Computed values

Calculations on TaCoRh₂ [P4/mmm] with PBEsol+DMFT yield a maximum dynamically screened moment of a d shell in the paramagnetic state of 0.319 μ_B, a maximum equal-time d-shell moment of 1.503 μ_B and a QP mass enhancement of 1.388.
Calculations on RhPt2Mg3 [P4/mmm] with PBEsol+DMFT yield a maximum dynamically screened moment of a d shell in the paramagnetic state of 0.033 μ_B, a maximum equal-time d-shell moment of 0.968 μ_B and a QP mass enhancement of 1.033.